Calculated properties

Zn₈AuNi₂ in C2/m, No. 12, Au-197 Mossbauer data
functional: r²SCAN
nuclear quadrupole splitting of Au: -1.08 mm/s
electric field gradient V_zz at Au: -10.2 ×10²¹ V/m²
EFG asymmetry parameter η at the Au site: 0.05